At the r2SCAN + SOC level, C22H14N4O4 [P-1] shows a valence spin splitting of 0.00 meV, a valence spin splitting coefficient α of 0.00 eV Å, a conduction spin splitting of 0.00 meV and a conduction spin splitting coefficient α of 0.00 eV Å.